DFT results

r²SCAN run on IrSi2Zr (space group Cmcm, #63) finished: field gradient Vzz (Ir) = 16.8 ×10²¹ V/m², field gradient's asymmetry (Ir) = 0.74
r²SCAN run on IrK2NaO4 (space group I-4, #82) finished: quadrupole coupling size (Ir) = 431 MHz, highest NQR line (Ir) = 215 MHz
r²SCAN run on InO8P2Y (space group I-4m2, #119) finished: powder d = 0.05 pm/V, largest d with pump and harmonic polarised alike = 0.07 pm/V, Miller ratio = 0.004 pm/V
r2SCAN shifted to the HSE06 gap + SOC run on BaBiSe3 (space group C2/m, #12) finished: direct absorption at 589 nm = 26 per μm
r2SCAN with HSE06 band edges run on CuNbO3 (space group P21/c), Ho on Cu's site (remark: further charges may be stable; 4f levels left out) finished: transition level above valence band (+1/0) = 1.81 eV
r2SCAN+rVV10 run on Sb(0001) on Hf-terminated HfB2(0001) (aluminium diboride structure) finished: work of adhesion (at most twice the metal's surface energy) = 0.42 J/m²
HSE06 + SOC run on Bi4SnS7 (space group P-3m1) finished: undoped conductivity over relaxation time (c, 300 K) = 5.3e-05 ×10¹⁸ per Ω m s, undoped conductivity over relaxation time (c, 600 K) = 0.0080 ×10¹⁸ per Ω m s, undoped conductivity over relaxation time (c, 900 K) = 0.038 ×10¹⁸ per Ω m s
r²SCAN run on Ge4La2PtRh (space group Amm2, #38) finished: field gradient Vzz (Pt) = -6.74 ×10²¹ V/m², field gradient's asymmetry (Pt) = 0.75
r2SCAN + SOC run on Zr3AlC2 MAX phase (space group P63/mmc) (remark: The undoped crystal's own electrons and holes change the coefficient by 10 μV/K or more up to 10²¹ per cm³ at 300 K, up to 10²¹ at 600 K and up to 10²¹ at 900 K, and the second set's often at heavier doping and lower temperature too. Those values hang on the overlap, and on giving electrons and holes the same relaxation time. r2SCAN can close a real gap. HSE06 gives these bands no gap) finished: undoped conductivity over relaxation time (c, 300 K) = 55 ×10¹⁸ per Ω m s, undoped conductivity over relaxation time (c, 600 K) = 61 ×10¹⁸ per Ω m s, undoped conductivity over relaxation time (c, 900 K) = 67 ×10¹⁸ per Ω m s
r2SCAN+U shifted to the HSE06 gap run on CoP2O7 (space group P21) finished: refractive index at 589 nm (at 32° from c) = 2.32, refractive index at 589 nm (along b) = 2.49, refractive index at 589 nm (at 15° from a) = 2.68
r2SCAN+rVV10 with HSE06 band edges run on monolayer Bi2Te3 on HfN(100) (remark: this method failed a lab check: a barrier's change between two contacts, against spectra) finished: electron barrier = -1.22 eV, hole barrier = 1.658 eV
r²SCAN run on GaHfV (space group I4/mmm, #139) (remark: The state that began with all its spins parallel has lost its moments, and lies 44 meV per spin above this order in r2SCAN, which is far less than parallel spins do in the model. So its spins don't follow the model, and none of these values can be relied on) finished: Curie Weiss temperature = -874 K